Task: estimate the MACE-MPA-0 (machine-learned potential) result for a neutral Mg vacancy in Mg3PdGa2Al3 in P31m (27-atom cell, from the pure elements).
Answer: E_form 1.2 eV

Task: estimate the MACE-MPA-0 (machine-learned potential) result for Pd_Au (q = 0) in LaPdAuSn₂ in No. 2 (supercell size: 30 atoms, reference: pure elements) (remark: doubtful).
Answer: E_form -0.4 eV

Q: What does r2SCAN give for Vac_Sn (q = 0) in Ca₂SnS₄ in No. 40 (supercell size: 28 atoms, reference: pure elements)?
A: The E_form is 3.6 eV.

Task: estimate the r2SCAN result for Oᵢ (q = 0) in Ba₂CuO₂F₂ in No. 139 (supercell size: 35 atoms, reference: pure elements).
Answer: E_form 0.2 eV

Q: What does vdW-DF2 give for Vac_Cd (q = 0) in MgCdHgTe₃ in No. 115 (supercell size: 24 atoms, reference: pure elements) (remark: doubtful: it includes the strain energy of another functional's geometry)?
A: The E_form is 1.8 eV.

Task: estimate the r2SCAN result for Cᵢ (q = 0) in TiTe in No. 109 (Ti-rich environment, 36 atoms per supercell).
Answer: E_form 2.0 eV

Q: What does r2SCAN give for Hᵢ (q = 0) in TaW₂B₄ in No. 71 (supercell size: 35 atoms, reference: pure elements)?
A: The E_form is 1.8 eV.

Task: estimate the BLYP result for Vac_N (q = 0) (next to 1 In, 3 Sc and 2 Y) in Y₂Sc₃InN₆ in No. 10 (supercell size: 24 atoms, reference: pure elements) (remark: doubtful: it includes the strain energy of another functional's geometry).
Answer: E_form 3.1 eV